compound & space group & case & method & remark & defect formation energy [eV] \\
\hline
S$_5$SeTeZn$_7$ & R3m & neutral $\mathrm{V_{Zn}}$ (site 2 of 7), 42-atom cell, μ$_i$ = μ$_i$(pure element) & r2SCAN & - & 2.9 \\
ordered W$_{0.8}$Mo$_{0.2}$GeSi & Cm & neutral $\mathrm{W_{Si}}$ (site 4 of 5), 30-atom cell, μ$_i$ = μ$_i$(pure element) & MACE-MPA-0 (machine-learned potential) & - & 2.4 \\
ordered Si$_{0.5}$Ge$_{0.125}$Sn$_{0.375}$ & R3 & neutral $\mathrm{V_{Si}}$ (next to 1 Ge and 3 Sn), 32-atom cell, μ$_i$ = μ$_i$(pure element) & PBEsol & - & 0.2 \\
Al$_2$FeSc & P4/mmm & neutral $\mathrm{V_{Al}}$, 32-atom cell, μ$_i$ = μ$_i$(pure element) & HSE06 & doubtful: it includes the strain energy of another functional's geometry & 0.3 \\
SSb$_3$Zr$_5$ & P-31m & neutral $\mathrm{V_{Zr}}$ (17-fold site), 54-atom cell, μ$_i$ = μ$_i$(pure element) & vdW-DF-C09 & doubtful: it includes the strain energy of another functional's geometry & 1.8 \\
Ga$_2$Mg$_3$PdY$_3$ & P31m & neutral $\mathrm{Pd_{Ga}}$, 27-atom cell, μ$_i$ = μ$_i$(pure element) & HSE06 & doubtful: it includes the strain energy of another functional's geometry & -0.2 \\
ordered Sn$_{0.3125}$Ge$_{0.375}$Si$_{0.3125}$ & P1 & neutral $\mathrm{V_{Ge}}$ (site 2 of 6), 32-atom cell, μ$_i$ = μ$_i$(pure element) & PBEsol & doubtful: a label or description may not fit the structure that was computed & 1.1 \\
Zr4InC2S & P-6m2 & neutral S-on-C antisite, 32-atom cell, from the pure elements & r2SCAN & - & -0.3 \\
MgCd2Zn3Te6 & Pmm2 & neutral Cd-on-Te antisite (site 3 of 6), 24-atom cell, from the pure elements & PBEsol & - & 3.1 \\
Au$_5$BiMg & P4/mmm & neutral $\mathrm{Au_{i}}$, 28-atom cell, μ$_i$ = μ$_i$(pure element) & PET-MAD-S 1.6 (machine-learned potential) & - & -0.1 \\
In$_3$Ti$_4$W & P4/mmm & neutral $\mathrm{V_{W}}$, 32-atom cell, μ$_i$ = μ$_i$(pure element) & SCAN+rVV10 & doubtful: it includes the strain energy of another functional's geometry & 2.1 \\
ordered Hf$_{0.2}$Zr$_{0.8}$C & I4/mmm & neutral $\mathrm{Zr_{Hf}}$, 50-atom cell, μ$_i$ = μ$_i$(pure element) & HSE06 & doubtful: it includes the strain energy of another functional's geometry & 0.1 \\